compound; symmetry; system; experiment; method; remark; result
Mo2S2SeTe; P3m1, No. 156; uniaxial [11-20] strain of -2%; -; DFT-HSE06; -; calculated E_g 0.63 eV
AlB2N3; Imm2, No. 44; shear strain of +0.75% between the [010] and [001] directions; -; mBJ; -; electron effective mass 0.43 mₑ
CuGaBTe4; I-4, No. 82; uniaxial [001] strain of -2%; -; DFT-PBE; -; "electronic DOS in a window of about ±0.2 eV centered on the Fermi energy 0.408 states/eV per atom; E_strained − E_unstrained 1.511 meV per atom; tension-positive uniaxial stress -0.842 GPa"
FeAsS; P21/c; +2% biaxial strain in the (100) plane; -; DFT (LDA); -; m_h* (harmonic average over directions) 1.700 mₑ
AuNbCGe; R3m; -; -; DFT (LDA); -; "electronic DOS in a window of about ±0.2 eV centered on the Fermi energy 0.427 states/eV per atom; Fermi velocity averaged over the Fermi surface 5.086 10⁵ m/s"
W; Im-3m; -; C44 160.7 GPa (single crystal, 298 K), Poisson's ratio 0.28 (wire), longitudinal speed of sound 5180 m/s (298 K, annealed), transverse speed of sound 2.88 km/s, Debye temperature 315 K (calorimetric, fit at T near theta/2); DFT-PBE; -; "second-order elastic constant C44 143.2 GPa; Poisson's ratio from the Hill-averaged bulk and shear moduli 0.290; aggregate compressional wave velocity V_P 5.162 km/s; shear sound speed (polycrystalline) 2.807 km/s; θ_D from elastic constants 368.7 K"
CsMgF3; Pm-3m; -; -; PET-MAD-S 1.6+D3(BJ) (machine-learned potential); -; volume 14.6 Å3/atom
CdHgZn2Se4 (cadmium mercury zinc selenide); P3m1, No. 156; P3m1 configuration, 40% heteroatomic pairs; -; RPBE+D3; doubtful: it includes the strain energy of another functional's geometry; energy relative to the P3m1 ordering with 20% unlike pairs 0.361 meV per atom
Ba2TiSnO6 (barium titanium tin oxide); P4/mmm, No. 123; (001) plane strained biaxially by +1%; -; DFT-PBE; -; volume 14.1 Å3/atom
ReO3-type aluminium trifluoride; -; (001) plane strained biaxially by +1%; -; r2SCAN+D3(BJ); doubtful; m_h* (harmonic average over directions) 2.329 mₑ
Li2TaNbO6; R-3; +1.5% uniaxial strain along [11-20]; -; DFT-PBE; -; average strain perpendicular to the loading direction -0.313 %
WMo3S4Se4; P3m1; +2% biaxial strain in the (0001) plane, other dimensions held; -; optB88-vdW; -; calculated E_g 0.20 eV
YZnGaO4; R3m; -; -; SevenNet-0 (machine-learned potential); without LO-TO splitting; top zone-centre optical mode 635 cm^-1
ZrSi4C5; P3m1; -; -; DFT-PBEsol; -; electron effective mass 0.52 mₑ
TaSi; Cmmm; -; -; DFT-PBEsol; doubtful: it includes the strain energy of another functional's geometry; formation energy per atom -0.29 eV per atom
PtPdSi2 (platinum palladium silicide); P21/m, No. 11; -; -; DFT (LDA); doubtful: it includes the strain energy of another functional's geometry; formation energy per atom -0.67 eV per atom